| compound | space group | experiment | theory | result |
|---|---|---|---|---|
| cubic Ti3Sb | - | - | r2SCAN meta-GGA | density 6.17 g/cm^3; atomisation energy per atom 4.59 eV/atom; N(E_F) 0.636 per eV per atom |
| ScAsTe | Pnma | - | r2SCAN meta-GGA | density 6.09 g/cm^3; energy relative to the most stable decomposition products 53 meV per atom; atomisation energy per atom 4.16 eV/atom |
| BiCdO2Cl | P21/m | - | r2SCAN+D4 | density 6.91 g/cm^3; energy relative to the most stable decomposition products -17 meV per atom |
| rhombohedral Li4F3 | R-3m | - | r2SCAN+rVV10 | density 2.12 g/cm^3; energy relative to the most stable decomposition products 56 meV per atom; atomisation energy per atom 3.99 eV/atom; N(E_F) 0.05 per eV per atom |
| Ca2SnO4 | Pbam | - | r2SCAN+rVV10 | density 4.84 g/cm^3; energy relative to the most stable decomposition products -24 meV per atom; atomisation energy per atom 5.56 eV/atom |
| orthorhombic AlBa4Si3 | Amm2 | - | r2SCAN meta-GGA | density 4.12 g/cm^3; energy relative to the most stable decomposition products 20 meV per atom; atomisation energy per atom 3.68 eV/atom; N(E_F) 0.43 per eV per atom |
| MgIrO4 | P2/c | - | r2SCAN meta-GGA | density 7.18 g/cm^3; energy relative to the most stable decomposition products 51 meV per atom; atomisation energy per atom 4.82 eV/atom |
| orthorhombic Al3Ba2Si | Pmm2 | - | r2SCAN meta-GGA | density 3.57 g/cm^3; energy relative to the most stable decomposition products 16 meV per atom; atomisation energy per atom 3.62 eV/atom; N(E_F) 0.52 per eV per atom |
| rhombohedral ordered Hg0.5Cd0.5Te | R3m | - | r2SCAN+rVV10 | density 6.80 g/cm^3; energy relative to the most stable decomposition products 4 meV per atom; atomisation energy per atom 2.10 eV/atom |
| Sc3SiSe2 | C2/c | - | r2SCAN meta-GGA | density 4.33 g/cm^3; energy relative to the most stable decomposition products -4 meV per atom; atomisation energy per atom 5.18 eV/atom; N(E_F) 0.32 per eV per atom |
| orthorhombic Co3GdSi2 | Imma | - | r2SCAN meta-GGA | density 8.05 g/cm^3; energy relative to the most stable decomposition products 31 meV per atom; atomisation energy per atom 5.16 eV/atom; N(E_F) 0.25 per eV per atom |
| IrO2 | Pa-3 | IrO2 (tetragonal, P42/mnm): density = 11.7 g/cm³ (298 K), cohesive energy = 4.6736 eV per atom (0 K) | r2SCAN meta-GGA | density 12.78 g/cm^3; atomisation energy per atom 5.14 eV/atom; N(E_F) 0.48 per eV per atom |
| Tm2Zn17 | R-3m | - | r2SCAN meta-GGA | density 8.30 g/cm^3; energy relative to the most stable decomposition products -26 meV per atom; N(E_F) 0.21 per eV per atom |
| Th3N4 | R-3m | density = 10.5 g/cm³ (rhombohedral, theoretical (full) density) | r2SCAN meta-GGA | density 10.50 g/cm^3; energy relative to the most stable decomposition products -234 meV per atom; atomisation energy per atom 7.12 eV/atom |
| BaCuV2O7 | Pnma | - | r2SCAN+U | density 4.43 g/cm^3; energy relative to the most stable decomposition products -3 meV per atom |
| orthorhombic N2S3O | P2_12_12_1 | - | r2SCAN+rVV10 | density 2.06 g/cm^3; energy relative to the most stable decomposition products 399 meV per atom; atomisation energy per atom 3.49 eV/atom |